We ran r2SCAN on B2 YIn [No. 221] and found that its net magnetization is 0.00 Bohr magnetons per atom.

When Li₃Mg₂SbTe₂ [No. 186] is calculated with r2SCAN, the net magnetization is 0.00 Bohr magnetons per atom.